[GGA-PBEsol] La3Y3Zn3Al2Ga (Imm2): cell volume per atom = 24.1 A^3/atom
[GGA-PBEsol] LaScS2 (R-3m): compression modulus = 97 GPa
[PET-OMat-S (machine-learned potential)] TiW2CN2 (P3m1): elastic tensor component C44 = 153.7 GPa, Poisson's ratio ν_H in the Hill approximation = 0.250, longitudinal wave speed c_L in a polycrystal = 6.822 km s⁻¹, shear sound speed (polycrystalline) = 3.941 km s⁻¹, θ_D from elastic constants = 597.9 K
[SOGGA] NaCa2SbO (P4/mmm, tetragonal): directionally averaged hole effective mass (harmonic mean) = 0.130 m_0, G_H = 45.54 GPa, modulus of elasticity (Hill average) = 108.0 GPa, elastic tensor component C11 = 117.8 GPa, elastic tensor component C12 = 36.75 GPa
[r²SCAN] Sn2SiGe3 (P3m1): cell volume per atom = 26.3 A^3/atom
[PET-OMat-S (machine-learned potential)] ScZrFeCo (P4mm, tetragonal): cell volume per atom = 15.6 A^3/atom
[r²SCAN] CoCu3 (R-3m, rhombohedral), using the CoPt3 cell parameters: calculated band gap = 0.00 eV
[r²SCAN] TiPdPb (F-43m, cubic): formation energy = -0.39 eV atom⁻¹
[DFT-LDA] NiAu (P4/nmm): N(E) within ~0.2 eV of E_F = 1.203 states/eV per atom, ⟨v_F⟩ = 2.173 10⁵ m/s, spin polarization P close to the Fermi level = -59.84 %, maximum local spin moment = 0.460 μ_B
[PET-MAD-S 1.6 (machine-learned potential)] Ti6SiAs (Pm-3) (remark: without LO-TO splitting): ω_max(Γ) = 307 1/cm
[PET-OMat-S (machine-learned potential)] Pt2Pd2In (Immm, orthorhombic) (remark: without LO-TO splitting): ω_max(Γ) = 182 1/cm
[PET-OMAD-S (machine-learned potential)] Ag2GaBSe4 (I-4, tetragonal) (remark: without LO-TO splitting): ω_max(Γ) = 536 1/cm
[DSH] CsNaZnS2 (C2/c): calculated E_g (direct) = 4.599 eV
[GGA-PBEsol] MnFe3 (Pm-3n, cubic) (remark: doubtful): compression modulus = 185 GPa
[SOGGA] ordered Hf0.5Zr0.5N (I41/amd, tetragonal): N(E) within ~0.2 eV of E_F = 0.293 states/eV per atom
[GGA-PBEsol] MgYAu2Cd2 (P-3m1, trigonal): N(E) within ~0.2 eV of E_F = 0.487 states/eV per atom
[r²SCAN] Ba2Mg2SeS3 (Pmm2, orthorhombic): formation energy = -2.03 eV atom⁻¹
[r²SCAN] Al3InP3Sb (Pmm2, orthorhombic): average electron effective mass = 0.30 m_0
[GGA-PBEsol] Hf2PdPt3 (P4mm): cell volume per atom = 16.8 A^3/atom
[r²SCAN] Mg3Rh2PdIn3 (P-62m, hexagonal): N(E) within ~0.2 eV of E_F = 0.427 states/eV per atom
[HSE] WSi (P4/nmm, tetragonal), +1% [100] uniaxial strain: N(E) within ~0.2 eV of E_F = 0.198 states/eV per atom, ⟨v_F⟩ = 5.004 10⁵ m/s, strain-induced change in total energy = 1.366 meV per atom, uniaxial stress (tension positive) = 2.975 GPa
[HSE] CoCuAl (I4mm): calculated band gap = 0.00 eV
[GGA-PBEsol] In4N3As (P3m1, trigonal), -1.2% [0001] uniaxial strain: softest optical mode frequency at q = 0 (negative if unstable) = 31.64 1/cm
[MACE-MPA-0 (machine-learned potential)] Ti2PtPdIn2 (P-6m2): softest optical mode frequency at q = 0 (negative if unstable) = 23.94 1/cm
[r²SCAN] In2Se (P-3m1, trigonal), under biaxial strain of -1% in the (11-20) plane: cell volume per atom = 27.0 A^3/atom
[GGA-PBEsol] W3Pd (Pm-3n, cubic): N(E) within ~0.2 eV of E_F = 0.913 states/eV per atom, G_H = 104.2 GPa, modulus of elasticity (Hill average) = 280.0 GPa, elastic tensor component C11 = 579.7 GPa, elastic tensor component C12 = 159.2 GPa, elastic tensor component C44 = 62.39 GPa
[MEAM (force field)] Ti3Pd5 (P4/mmm, tetragonal), under biaxial strain of +0.8% in the (110) plane: softest optical mode frequency at q = 0 (negative if unstable) = 76.91 1/cm
[SOGGA] In2Ga2AsP3 (R3m, rhombohedral), under 0.5 GPa: cell volume per atom = 23.1 A^3/atom
[PET-OMat-S (machine-learned potential)] Pd5AuAg2 (P2/m, monoclinic): cell volume per atom = 16.2 A^3/atom
[r²SCAN] SrMgAsBr (P4/nmm, tetragonal): directionally averaged hole effective mass (harmonic mean) = 1.059 m_0
[r²SCAN] Eu2FeH6 (Fm-3m), +1% biaxial strain in the (001) plane: cell volume per atom = 10.8 A^3/atom
[r2SCAN+D3(BJ)] ordered In0.5Ga0.5S (R3m, rhombohedral), -3% biaxial strain parallel to (0001), zero out-of-plane strain: mean nearest-neighbor separation = 2.397 Å, shortest bond length from Ga to its first coordination sphere = 2.330 Å, first-shell Ga bond distance (max.) = 2.603 Å